Calculated properties

With r2SCAN, we obtain for Lu₁₆V₁₅O₆₄P (No. 119) a formation energy from the elements of -3.25 eV/atom. Calculations on the (40-1) surface of Sc2Zr3N4 (C2/m) with r2SCAN yield a specific surface energy of 1.58 J/m^2. Calculations on CuPt(CN)4 (Cmcm) with r²SCAN+rVV10 yield a formation energy from the elements of 0.33 eV/atom. With r2SCAN, we obtain for a (10-10)-oriented surface of RuScP (No. 189) a specific surface energy of 2.07 J/m^2. Calculations on NiOHF (No. 160) with r²SCAN+U+rVV10 yield a formation energy from the elements of -1.61 eV/atom. Calculations on the dilute limit of La doping in alpha-Hf with r2SCAN yield an enthalpy of solution of La substituting for Hf of 1.18 eV, an enthalpy of solution of La substituting for Hf at the solubility limit of 1.18 eV and a relaxation volume of La on the Hf site of 9.5 Å³. With the study of doping limits (r²SCAN, against HSE06's band edges), we obtain for AlCd₂AgSe₄ (No. 31) an upper limit of the Fermi level under n-type doping, measured down from the CBM of 0.25 eV, a Fermi-level limit for hole doping, measured upward from the top of the valence band of 0.60 eV and a doping limit (lesser of n-type and p-type) of 0.25 eV. Calculations on Rh₃Ca₂Sb (No. 166) (temperature: 1600) with PET-MAD, by classical dynamics yield a linear thermal expansivity α averaged over 300–1600 K in MD with a foundation potential of 13.6 ×10⁻⁶ K⁻¹. Calculations on AlInRaSe₄ (No. 125) with r²SCAN+rVV10, without spin-orbit coupling, over all directions yield a conduction-band effective mass of 0.33 m0. With r2SCAN, we obtain for rock-salt SrS (treated as non-magnetic) a formation energy from the elements of -2.47 eV/atom. In the lab, SrS (Fm-3m) shows a formation enthalpy of -108 kcal/mol (298 K). With RPBE, we obtain for the (110) surface of Sc5Te4 (I4/m) (remark: on (110), next to Sc) a RPBE energy barrier for CO₂ dissociation from the molecularly adsorbed state of 1.06 eV. With r2SCAN, we obtain for SnCo₃Si₂ (No. 1) a highest magnetic moment on any atom of 0.55 μ_B, a magnetic polarization J of 0.02 T and an abs((N_↑ − N_↓)/(N_↑ + N_↓)) at EF of 10 %. Calculations on CdAl4P4Se (Cm) with HSE06 yield a theoretical Eg of 2.51 eV. Calculations on InKSb (No. 194) (treated as non-magnetic) with r²SCAN+rVV10 yield a theoretical density of 4.24 g cm⁻³, a cohesive energy Ec of 2.45 eV/atom and a Fermi-level density of states of 0.012 per eV per atom. With r2SCAN, we obtain for La5Sn4 (Pnma) (remark: the magnetic order is undecided) a highest magnetic moment on any atom of 0.13 μ_B, a magnetic polarization J of 0.03 T and an abs((N_↑ − N_↓)/(N_↑ + N_↓)) at EF of 24 %. With HSE06, we obtain for AgTmTe₂ (No. 156) (remark: 4f levels left out) a theoretical smallest direct gap of 2.53 eV and a theoretical Eg (with SOC) of 1.46 eV. With r²SCANh, we obtain for chalcopyrite ZnGeP₂ a net magnetic moment μ of 0.00 Bohr magnetons per atom. Calculations on CaPdF6 (R-3) with r2SCAN yield a net magnetic moment μ of 0.00 Bohr magnetons per atom. With r2SCAN, we obtain for a (5 2 0)-oriented surface of Al₂Ti₃O (No. 213) a specific surface energy of 2.13 J/m^2. With r2SCAN, we obtain for a (1 1 2)-oriented surface of Pd₅Ti₃ (No. 123) a vacuum work function of 4.04 eV. Calculations on (NH4)8(TeBr5F)(TeBr6)3 (P4mm) with HSE06+D3 yield a theoretical Eg of 2.33 eV. Calculations on Rb4In2S5 (P-1) with r²SCAN+rVV10 yield a volume per atom of 31.1 Å3/atom. With r²SCAN+rVV10, we obtain for a (0 0 1)-oriented surface of As₄Te₄ (No. 14) a specific surface energy of 0.25 J/m^2. Calculations on Al₂CaS₄ (No. 70) with r2SCAN yield a formation energy from the elements of -1.64 eV/atom.